Simulation summary

Formula	Functional	Remark	Result
Fm-3m LiBr(110) on Pmc21 AlGaN2(100) [wurtzite (11-20)]	r2SCAN+rVV10 with HSE06 band edges	-	valence offset (film less substrate) -1.04 eV; conduction offset (film less substrate) 0.70 eV
film of cubic GaN (110) on RuSi (110)	r2SCAN+rVV10 with HSE06 band edges	-	valence offset (film less substrate) -2.47 eV; conduction offset (film less substrate) -0.16 eV
Ru<sub>2</sub>Si (001) with a NbAs<sub>2</sub> (001) overlayer	r2SCAN+rVV10	-	work of separation 3.73 J/m²; shortest distance across 2.40 Å; contact potential -0.65 eV
LaSeF (10-12) with an ilmenite-type CaSnO<sub>3</sub> (10-14) overlayer	r2SCAN+rVV10	-	work of separation 1.35 J/m²; shortest distance across 2.20 Å; interface dipole -0.03 eV
junction between SrSnO<sub>3</sub> and PbZr<sub>0.25</sub>Hf<sub>0.75</sub>O<sub>3</sub>, pseudomorphic on PbZr<sub>0.25</sub>Hf<sub>0.75</sub>O<sub>3</sub>(001)	a dielectric-dependent hybrid+SOC	-	hole barrier from the first layer into the second -1.387 eV; computed first layer's gap 3.988 eV; computed second layer's gap 3.499 eV
largely disordered Ir3Tl on amorphous ZrO2	r2SCAN with HSE06 band edges	a learned potential made the glass; doubtful	hole barrier 3.208 eV
Al<sub>0.8</sub>Sc<sub>0.2</sub>O<sub>1.5</sub> on top of InP	r2SCAN with hybrid band edges	a learned potential made the glass; this method failed its lab check	electron barrier 2.96 eV; hole barrier 2.693 eV
ZnSe (110) contacted by Ti<sub>3</sub>AlN (110)	r2SCAN+rVV10 with HSE06 band edges	this method failed a lab check: a barrier's change between two metals on one substrate	electron barrier 0.85 eV; hole barrier 1.49 eV